DFT results

With HSE06 hybrid DFT, we obtain for monoclinic ZnCaBa (C2/m) a density of states within about 0.2 eV of the Fermi energy of 0.933 states/eV per atom.